Computed values

1. ordered CdSn0.5Ge0.5As2(100) surface in I-42m, tetragonal, 5.9 Å thick film: HSE06 IP 5.45 eV
2. SrRh2Ga2 in Fddd, (010) surface, 5.2 Å film: HSE06 vacuum work function 3.90 eV
3. Rh2AgSi(110) surface in P4/mmm, tetragonal, 8.1 Å thick film: SCAN+rVV10 (remark: doubtful: it includes the strain energy of another functional's geometry) surface energy γ 2.06 J/m²
4. HfZrCN in I-4m2, tetragonal: OFR2 calculated band gap 0.00 eV